NaCu2Ga8 (I4/mmm); r²SCAN; G-modulus 31 GPa; elastic modulus 82 GPa
tetragonal MgAg$_2$GeTe$_4$ (I$\bar{4}$); r²SCAN; G-modulus 14 GPa; elastic modulus 37 GPa
trigonal LaC$_6$O (P$\bar{3}$m1); r²SCAN; intrinsic resistivity at 300 K 69.5 micro-ohm cm
monoclinic Mn$_2$PbTlSeBr$_5$ (P2$_1$/m); r2SCAN+U+rVV10; G-modulus 14 GPa; elastic modulus 36 GPa
monoclinic RuSb$_2$Te (P2$_1$/c), (010) surface; r²SCAN; ionization potential 4.75 eV
ZnB4Se3 (P-43m), temperature: 300, grain: 20; Boltzmann equation in r2SCAN; average κ$_L$ at 300 K (BTE, r2SCAN) 27.96 W/(m·K); lattice thermal conductivity along the least conductive direction at 300 K (BTE, r2SCAN) 27.96 W/(m·K); κ$_{ph}$ anisotropy ratio (max/min, 300 K, r2SCAN-BTE) 1.00; r2SCAN BTE mode-averaged phonon linewidth normalized by frequency at 300 K 0.78 %; relative coherence contribution to the lattice thermal conductivity at 300 K (BTE, r2SCAN) 1.16 %; r²SCAN κ$_l$,avg at T = 300 K and grain size d = 20 nm 8.3 W/(m·K)
triclinic B$_2$NOF$_7$ (P1); HSE; calculated E$_g$ 5.17 eV
Li4La3Pt4 (Immm), (121) surface; r²SCAN; workfunction 3.10 eV
monoclinic MgTe$_9$ (C2); HSE; calculated minimum direct energy gap 0.72 eV
orthorhombic Mo$_3$N$_4$ (Pnnm); r²SCAN; maximum local magnetic moment 0.78 Bohr magnetons; saturation magnetic polarisation J$_s$ 0.00 T; absolute spin polarisation at the Fermi level 0.00 %; energy of the lowest non-ferromagnetic order relative to the ferromagnetic state -111 meV per magnetic atom
tetragonal CsAlC$_2$N$_4$ (I$\bar{4}$2d); r²SCAN; calculated E$_g$ 3.90 eV
ZnHf2Zr3Ta2O16 (P21); r²SCAN; cell volume per atom 10.8 Å³/atom
B3 beryllium selenide, (110) surface; r2SCAN+rVV10; surface energy γ 0.72 J m⁻²
cubic ZrLaN$_2$ (Fd$\bar{3}$m); r²SCAN; smallest principal value of ħω_p 4.67 eV; ω$_p$,mid/ω$_p$,max (principal values) 1; solar-weighted absorptance of a planar surface 42 %; daylight transmittance at a film thickness of 200 nm 12 %; −ε′/ε″ (555 nm) 0.00; reflectivity R(λ = 555 nm) 5 %
MgBe3B2N2 (R3m), (01-18) surface; r²SCAN; surface energy γ 1.99 J m⁻²
tetragonal CuTaSi (I4/mmm); r²SCAN; formation energy from the elements -0.42 eV per atom